An O atom (of a hydroxyl; neighbours In at 2.24 Å (which has 6 O), In at 2.27 Å (6 O); H at 0.985 Å; 0.99 Å from the defect) at interstitial H (charge -1; as a hydroxyl; nearest metals In at 2.6 Å, In at 2.7 Å, In at 3.0 Å, In at 3.1 Å and In at 3.2 Å) in amorphous In2O3 was studied in LAK on r2SCAN geometries (remark: such values missed their lab check; a learned potential made the glass; it may ionize in a larger cell; metals trap two of the electrons, and in HSE06 such forms are almost never as stable as charge +1; includes a lasting rearrangement of the glass), where its ¹⁷O quadrupolar coupling constant C_Q equals -5.54 MHz and its asymmetry parameter η of the electric field gradient tensor equals 0.47.

Within HSE06 on r2SCAN geometries, an O atom (bonded to 3 In; 3.04 Å from the defect) at an O vacancy holding one H (charge -1; as H on metal; the missing O was bonded to 2 In and 1 Ga; nearest metals In at 1.8 Å, Ga at 2.1 Å, In at 2.4 Å, In at 3.5 Å and Ga at 3.5 Å) in a-InGaZnO4 model prepared by cooling at 270 K/ps (remark: such values missed their lab check; a learned potential made the glass; it may ionize in a larger cell; metals trap two of the electrons, and in HSE06 such forms are almost never as stable as charge +1) is found to have a ¹⁷O quadrupolar coupling constant C_Q of 5.03 MHz.